Simulation summary

At the DFT (r2SCAN) level, rhombohedral Ta₂Nb₃Mo₂ (space group R3̄m) shows a density ρ of 11.47 g/cm³, an E_compound − E_competing phases of 11 meV per atom, an E_coh of 6.71 eV per atom and a N(EF) of 0.94 per eV per atom. According to r²SCAN+D4, orthorhombic TaPtTe₅ (space group Cmcm) has a density ρ of 8.43 g/cm³, an E_compound − E_competing phases of -10 meV per atom and a N(EF) of 0.20 per eV per atom. At the DFT (r2SCAN) level, beta-YAl3 (space group R-3m) shows a density ρ of 3.63 g/cm³, an E_compound − E_competing phases of 8 meV per atom, an E_coh of 4.18 eV per atom and a N(EF) of 0.31 per eV per atom. Experiment gives YAl3 (hexagonal, high-temperature) a density of 3.6 g/cm³. At the DFT (r2SCAN) level, tetragonal Ga₂GeTe (space group I4̄2d) shows a density ρ of 5.32 g/cm³, an E_compound − E_competing phases of -19 meV per atom and an E_coh of 3.20 eV per atom. According to DFT (r2SCAN), monoclinic Ti₂SnO₅ (space group P2₁/m) has a density ρ of 4.37 g/cm³, an E_compound − E_competing phases of 102 meV per atom and an E_coh of 6.10 eV per atom. According to r²SCAN+rVV10, orthorhombic Nb₃Rh₇ (space group Cmmm) has a density ρ of 11.35 g/cm³, an E_compound − E_competing phases of -8 meV per atom, an E_coh of 6.67 eV per atom and a N(EF) of 0.53 per eV per atom. According to r²SCAN+rVV10, rhombohedral PrInTe₂ (space group R3̄m) has a density ρ of 6.00 g/cm³ and an E_compound − E_competing phases of 50 meV per atom. According to DFT (r2SCAN), Fe3ZnB2 (space group C2/m) has a density ρ of 7.31 g/cm³, an E_compound − E_competing phases of 42 meV per atom, an E_coh of 4.81 eV per atom and a N(EF) of 0.42 per eV per atom. At the r²SCAN+rVV10 level, triclinic BaCaPrBiO₆ (space group P1̄) shows a density ρ of 6.58 g/cm³ and an E_compound − E_competing phases of 66 meV per atom. According to hybrid DFT (HSE06), SrGaP (space group Pnma) has a density ρ of 4.30 g/cm³ and an E_compound − E_competing phases of 16 meV per atom. At the r²SCAN+rVV10 level, YHf3N4 (space group Pm-3m) shows a density ρ of 11.64 g/cm³, an E_compound − E_competing phases of 92 meV per atom, an E_coh of 7.39 eV per atom and a N(EF) of 0.25 per eV per atom. At the DFT (r2SCAN) level, triclinic Rb₂MgMoO₂(PO₄)₂ (space group P1) shows a density ρ of 3.66 g/cm³, an E_compound − E_competing phases of 0 meV per atom and an E_coh of 5.25 eV per atom. At the DFT (r2SCAN) level, triclinic Ni₂HTeO₆ (space group P1) shows a density ρ of 5.17 g/cm³, an E_compound − E_competing phases of 65 meV per atom and an E_coh of 4.13 eV per atom. At the r²SCAN+U level, Ca3Co16AlO32 (space group C2) shows a density ρ of 4.63 g/cm³ and an E_compound − E_competing phases of 94 meV per atom. At the DFT (r2SCAN) level, hexagonal ErAgGe (space group P6̄2m) shows a density ρ of 9.60 g/cm³, an E_compound − E_competing phases of -71 meV per atom and a N(EF) of 0.10 per eV per atom. According to DFT (r2SCAN), thortveitite (Sc₂Si₂O₇) has a density ρ of 3.39 g/cm³, an E_compound − E_competing phases of -31 meV per atom and an E_coh of 6.83 eV per atom. In the lab, it shows a density of 3.3 g/cm³ (thortveitite).